DFT results

Q: What does r²SCAN give for tetragonal ordered ScZrSb0.5As0.5 in I4mm?
A: The unscreened plasma energy of free electrons is 3.46 eV, the least unscreened plasma energy over polarisations is 2.40 eV, the lowest plasmon is 16.93 eV, the sunlight absorbed by an opaque piece is 46 %, the daylight through a 10 nm film is 33 % and the width of hyperbolic range is 0.00 eV.